Calculated properties

According to DFT (r2SCAN), an a-SiO0.8N0.8 gate dielectric on GaN (remark: a learned potential made the glass) has an insulator density of 2.49 g/cm³ and an insulator's optical permittivity of 2.88. According to DFT (r2SCAN), an a-Ti0.9Al0.1O1.42N0.35 gate dielectric on GaN (remark: a learned potential made the glass) has an insulator density of 3.57 g/cm³ and an insulator's optical permittivity of 5.61. At the DFT (r2SCAN) level, an a-PYO4 gate dielectric on 4H-SiC (remark: a learned potential made the glass) shows an insulator density of 3.63 g/cm³ and an insulator's optical permittivity of 2.81. At the DFT (r2SCAN) level, an a-Si0.6Ga0.4O1.8 gate dielectric on GaN (remark: a learned potential made the glass) shows an insulator density of 2.98 g/cm³ and an insulator's optical permittivity of 2.41. At the DFT (r2SCAN) level, an a-La0.8Zr0.2O1.6 gate dielectric on GaN (remark: a learned potential made the glass) shows an insulator density of 6.03 g/cm³ and an insulator's optical permittivity of 4.28. According to DFT (r2SCAN), an a-MgZrO3 gate dielectric on 4H-SiC (remark: a learned potential made the glass) has an insulator density of 4.39 g/cm³ and an insulator's optical permittivity of 3.79. At the DFT (r2SCAN) level, an a-Sr0.7Si0.3O1.3 gate dielectric on 4H-SiC (remark: a learned potential made the glass) shows an insulator density of 3.90 g/cm³ and an insulator's optical permittivity of 2.83. According to DFT (r2SCAN), amorphous Hf0.5Si0.5O1.22N0.52 on GaN (remark: a learned potential made the glass) has an insulator density of 6.02 g/cm³ and an insulator's optical permittivity of 3.73. According to DFT (r2SCAN), an a-Er0.5Si0.5O1.5N0.17 gate dielectric on 4H-SiC (remark: a learned potential made the glass) has an insulator density of 5.82 g/cm³ and an insulator's optical permittivity of 3.16. At the DFT (r2SCAN) level, an a-Al0.8Zr0.2O1.6 gate dielectric on 4H-SiC (remark: a learned potential made the glass) shows an insulator density of 3.49 g/cm³ and an insulator's optical permittivity of 3.03. At the DFT (r2SCAN) level, an a-Mg0.9Sc0.1O1.05 gate dielectric on GaN (remark: a learned potential made the glass) shows an insulator density of 2.98 g/cm³ and an insulator's optical permittivity of 3.02. According to DFT (r2SCAN), an a-NbO1.82N0.45 gate dielectric on 4H-SiC (remark: a learned potential made the glass) has an insulator density of 3.92 g/cm³ and an insulator's optical permittivity of 4.89.